First-principles data

We ran r²SCAN with semicore states on an In atom (bonded to 5 O at 2.03 to 2.20 Å) in amorphous In-Ga-Zn-O (In:Ga:Zn = 10:1:1) (pristine, quenched model 4) (remark: such values missed their lab check, which had only other elements; a learned potential made the glass) and found that its C_Q(¹¹⁵In) is -213 MHz. We ran LAK on r²SCAN geometries on an In atom (with a share of the trapped electrons; neighbours O at 2.17, 2.17, 2.18 and 2.40 Å; nearest metal Zn at 2.75 Å; 1.66 Å from the defect) at an O vacancy (charge 0; the missing O was bonded to 2 In and 2 Zn; nearest metals In at 1.7 Å, Zn at 2.1 Å, In at 2.2 Å, Zn at 2.6 Å and Ga at 3.2 Å) in amorphous In-Ga-Zn oxide (In:Ga:Zn = 3:1:1) (remark: such values missed their lab check, which had only other elements; a learned potential made the glass) and found that its C_Q(¹¹⁵In) is 198 MHz and its EFG tensor asymmetry is 0.39. When an In atom (bonded to 5 O; 2.93 Å from the defect) at an O vacancy (charge +2; the missing O was bonded to 2 In and 1 Ga; nearest metals Ga at 1.8 Å, In at 2.5 Å, In at 2.6 Å, In at 2.9 Å and In at 3.4 Å) in amorphous In-Ga oxide (In:Ga = 2:1) is calculated with DFT (r2SCAN) (remark: such values missed their lab check, which had only other elements; a learned potential made the glass; includes a lasting rearrangement of the glass), the C_Q(¹¹⁵In) is 200 MHz and the EFG tensor asymmetry is 0.44. When an In atom (bonded to 6 O; 2.75 Å from the defect) at interstitial H (charge +1; as a hydroxyl; nearest metals In at 2.5 Å, In at 2.7 Å, In at 2.7 Å, In at 2.7 Å and Zn at 2.7 Å) in amorphous In-Ga-Zn-O (In:Ga:Zn = 2:2:1) is calculated with DFT (r2SCAN) (remark: such values missed their lab check, which had only other elements; a learned potential made the glass; includes a lasting rearrangement of the glass), the C_Q(¹¹⁵In) is -227 MHz and the EFG tensor asymmetry is 0.46. When an In atom (bonded to 5 O; 2.47 Å from the defect) at interstitial H (charge +1; as a hydroxyl; nearest metals In at 2.5 Å, Zn at 2.5 Å, Zn at 2.5 Å, Zn at 2.7 Å and In at 2.8 Å) in amorphous In-Ga-Zn-O (In:Ga:Zn = 1:1:4) is calculated with LAK on r²SCAN geometries (remark: such values missed their lab check, which had only other elements; a learned potential made the glass; includes a lasting rearrangement of the glass), the C_Q(¹¹⁵In) is 211 MHz. When an In atom (bonded to 5 O; 3.47 Å from the defect) at an O vacancy holding two H (charge 0; as two H on metals; the missing O was bonded to 2 In and 1 Ga; nearest metals Ga at 1.8 Å, In at 2.3 Å, In at 2.4 Å, Ga at 3.2 Å and Ga at 3.4 Å) in reduced-density amorphous InGaZnO4 (ρ = 5.24 g cm⁻³) is calculated with LAK on r²SCAN geometries (remark: such values missed their lab check, which had only other elements; a learned potential made the glass), the C_Q(¹¹⁵In) is 185 MHz. We ran LAK on r²SCAN geometries on an In atom (bonded to 6 O; 3.29 Å from the defect) at interstitial H (charge -1; as H on metal; nearest metals Zn at 1.6 Å, Zn at 1.7 Å, Ga at 3.1 Å, In at 3.3 Å and In at 3.3 Å) in amorphous In-Ga-Zn-O (In:Ga:Zn = 3:1:2) (remark: such values missed their lab check, which had only other elements; a learned potential made the glass; usually not the lowest form at this charge) and found that its C_Q(¹¹⁵In) is -201 MHz. When an In atom (bonded to 6 O at 2.12 to 2.55 Å) in amorphous In-Zn oxide (In:Zn = 1:1) (defect-free, quenched sample 4) is calculated with HSE06 on r²SCAN geometries (remark: such values missed their lab check, which had only other elements; a learned potential made the glass), the C_Q(¹¹⁵In) is -174 MHz.